Simulation summary

When TaRu(0 1 0) surface (Cmmm) (10.1 Å film) is calculated with DFT-HSE06, the calculated band gap is 0.00 eV. We ran DFT-r2SCAN on C54 TiGe2(0 1 0) surface (6.4 Å film) and found that its surface energy is 1.25 J/m². When Cs2GeAs2 (Ibam) is calculated with DFT-HSE06, the calculated widest gap near the Fermi level is 1.630 eV and the calculated gap between filled and empty levels is 1.630 eV. When Hf at the Ti position (next to 2 Ge, 2 Mo, 3 Si and 4 Ti) in Ti5Mo5Ge3Si3 (Cm) (1 in 10) is calculated with N12 (remark: doubtful: it includes the strain energy of another functional's geometry), the substitution energy is 0.14 eV. We ran DFT-PBEsol on ordered GaAlSTe1.5Se0.5 (P1) (remark: doubtful) and found that its mean electron effective mass is 0.39 electron masses. We ran DFT-r2SCAN on Si at the Ge position (5-fold site) in Na2Cu3Ge4O12 (P-1) (1 in 8) (remark: not the ground state) and found that its largest spin moment on one atom is 0.712 μB. When a neutral vacancy on the Ge sublattice (site 5 of 8) in ordered Sn0.4375Si0.0625Ge0.5 (Cm) (48-atom cell, from the pure elements) is calculated with DFT (LDA) (remark: doubtful: it includes the strain energy of another functional's geometry), the formation energy is 1.10 eV. We ran r2SCAN+D3(BJ) on a nanosheet of HfVS2Se2 (Cm) (1 layer) and found that its calculated band gap is 0.00 eV. When Se at the As position (site 5 of 8) in ordered In0.125Ga0.375Al0.5As (Cm) (1 in 24) is calculated with r2SCAN+D3(BJ)+SOC, the calculated gap between filled and empty levels is 0.000 eV. When a neutral vacancy on the Ga sublattice in ordered BaGa0.5Al0.5 (R3m) (28-atom cell) is calculated with DFT-PBEsol, the density of states within about 0.4 eV of the Fermi level is 1.012 states/eV per atom. When a (010) film of MgHgS2 (about 9 Å thick (on the ordered crystal's own axes), with Pb for the outermost Hg) is calculated with DFT-r2SCAN, the electron affinity is 4.52 eV. When Y2Al(0 0 1) surface (Pnma) (18.7 Å film) is calculated with WC (remark: doubtful: it includes the strain energy of another functional's geometry), the surface energy is 1.35 J/m². When MoIr2Co (I4/mmm) is calculated with DFT-HSE06, the calculated band gap is 0.00 eV. When C substituting for N (site 3 of 5) in Ga7AlN5As3 (P1) (1 in 10) is calculated with DFT-HSE06, the density of states within about 0.4 eV of the Fermi level is 0.054 states/eV per atom. We ran DFT-r2SCAN on ordered Mg0.25Cd0.75S0.5Se0.5(11-20) surface (R3m) (6.3 Å film) and found that its ionization potential is 6.04 eV. We ran DFT-r2SCAN on MgNi4P2(11-20) surface (R-3m) (9.4 Å film) and found that its work function is 4.70 eV. When Cl at the F position in Cs4HF3 (Pm-3m) (1 in 12) is calculated with DFT-HSE06, the calculated widest gap near the Fermi level is 3.997 eV and the calculated gap between filled and empty levels is 3.997 eV. We ran TM on a (110) surface slab of Sr2PdAg (about 13 Å thick) (remark: doubtful) and found that its density of states within about 0.2 eV of the Fermi level is 0.547 states/eV per atom. We ran r2SCAN+rVV10+SOC on ScCuSe2 (P3m1) and found that its calculated widest gap near the Fermi level is 0.786 eV and its calculated gap between filled and empty levels is 0.786 eV. We ran DFT-PBEsol on Sc substituting for Zr (next to 6 S) in Hf3Zr2S6Se4 (P3m1) (1 in 6) (remark: doubtful) and found that its net spin moment of the cell is 0.000 μB and its largest spin moment on one atom is 0.000 μB. When S at the Cl position (site 2 of 4) in AgCl (R3m) (1 in 16) is calculated with N12 (remark: doubtful: the moment doesn't fit the electron count, so bands are partly filled on this k-mesh), the net spin moment of the cell is 0.778 μB and the largest spin moment on one atom is 0.199 μB. We ran r2SCAN+D3(BJ) on Cl substituting for Se (site 1 of 3) in Hf2Ti2S5Se3 (Pm) (1 in 6) and found that its lattice constant a is 6.169 Å, its lattice constant b is 3.558 Å, its lattice constant c is 11.88 Å, its mean distance from the doped site to its 3 nearest neighbours is 2.618 Å and its change in volume per atom is -0.493 %. When ordered Ta0.5Nb0.5C(1 0 1) surface (I4_1/amd) (11.9 Å film) is calculated with DFT-HSE06 (remark: doubtful: it includes the strain energy of another functional's geometry), the surface energy is 2.44 J/m². When HfTa2AlC4 (P1) is calculated with DFT (LDA), the density of states within about 0.4 eV of the Fermi level is 0.188 states/eV per atom.